AgZn3 (P63/mmc) by r²SCAN -> CIELAB lightness 84, CIELAB red-green coordinate a* -1, b* (CIELAB color) -6, CIELAB chroma 6
Ca2Pt3AuSn4 (P-4m2, No. 115) by r²SCAN -> CIELAB lightness 83, CIELAB red-green coordinate a* -4, b* (CIELAB color) 12, CIELAB chroma 13
ScCoPtSn (F-43m, No. 216) by r²SCAN -> CIELAB lightness 80, CIELAB red-green coordinate a* -4, b* (CIELAB color) 12, CIELAB chroma 13
MgNiAl (Imma, No. 74) by r²SCAN -> CIELAB lightness 79, CIELAB red-green coordinate a* 2, b* (CIELAB color) 2, CIELAB chroma 3
Ag5In4 (P-1) by r²SCAN -> CIELAB lightness 91, CIELAB red-green coordinate a* 0.00, b* (CIELAB color) 2, CIELAB chroma 2
Zr2IrSi2 (C2/m, No. 12) by r²SCAN -> CIELAB lightness 75, CIELAB red-green coordinate a* 2, b* (CIELAB color) 1, CIELAB chroma 2
Ir6Zn5Ge (Cmmm, No. 65) by r²SCAN -> CIELAB lightness 72, CIELAB red-green coordinate a* -2, b* (CIELAB color) -3, CIELAB chroma 4
Ba2Pd3InSn4 (P-4m2) by r²SCAN -> CIELAB lightness 77, CIELAB red-green coordinate a* 2, b* (CIELAB color) 9, CIELAB chroma 9
Zr4NbZn3 (P4/mmm, No. 123) by r²SCAN -> CIELAB lightness 78, CIELAB red-green coordinate a* -1, b* (CIELAB color) 0.00, CIELAB chroma 1
PtCuZn2 (Pmmn, No. 59) by r²SCAN -> CIELAB lightness 85, CIELAB red-green coordinate a* 5, b* (CIELAB color) 12, CIELAB chroma 13
K8CaTe6 (I-42m) by r²SCAN+rVV10 -> CIELAB lightness 39, CIELAB red-green coordinate a* 4, b* (CIELAB color) -8, CIELAB chroma 9
SrGa4Sn2 (C2/c, No. 15) by r²SCAN -> CIELAB lightness 86, CIELAB red-green coordinate a* 1, b* (CIELAB color) 1, CIELAB chroma 1
YRh2GaGe (I4mm, No. 107) by r²SCAN -> CIELAB lightness 77, CIELAB red-green coordinate a* 3, b* (CIELAB color) 7, CIELAB chroma 8
Ni3Pt (I4/mmm) by r²SCAN -> CIELAB lightness 87, CIELAB red-green coordinate a* -1, b* (CIELAB color) 0.00, CIELAB chroma 1
RuIr2Ga3 (Cmmm, No. 65) by r²SCAN -> CIELAB lightness 71, CIELAB red-green coordinate a* 1, b* (CIELAB color) -1, CIELAB chroma 1
Ti2Pd4Au3 (C2/m, No. 12) by r²SCAN -> CIELAB lightness 79, CIELAB red-green coordinate a* 0.00, b* (CIELAB color) -2, CIELAB chroma 2
Fe3Co2Ni3 (Immm) by r²SCAN -> CIELAB lightness 83, CIELAB red-green coordinate a* -1, b* (CIELAB color) 3, CIELAB chroma 3
La5Sc2Mg (I4mm) by r²SCAN -> CIELAB lightness 87, CIELAB red-green coordinate a* 0.00, b* (CIELAB color) 1, CIELAB chroma 1
SrRhPt2Ga4 (R-3m, No. 166) by r²SCAN -> CIELAB lightness 78, CIELAB red-green coordinate a* 0.00, b* (CIELAB color) 11, CIELAB chroma 11
SrLa6Te8 (Fm-3m, No. 225) by r²SCAN+rVV10 -> CIELAB lightness 48, CIELAB red-green coordinate a* 2, b* (CIELAB color) -17, CIELAB chroma 17
WNi5Zn4 (P4/mmm, No. 123) by r²SCAN -> CIELAB lightness 81, CIELAB red-green coordinate a* -1, b* (CIELAB color) 11, CIELAB chroma 11
La2NiPt3Ga4 (P-4m2) by r²SCAN -> CIELAB lightness 78, CIELAB red-green coordinate a* 1, b* (CIELAB color) 6, CIELAB chroma 6
V6Zn2C (P-62m, No. 189) by r²SCAN -> CIELAB lightness 80, CIELAB red-green coordinate a* 3, b* (CIELAB color) 0.00, CIELAB chroma 3
La2TaPt4Ge3 (P-4m2, No. 115) by r²SCAN -> CIELAB lightness 73, CIELAB red-green coordinate a* 3, b* (CIELAB color) -3, CIELAB chroma 4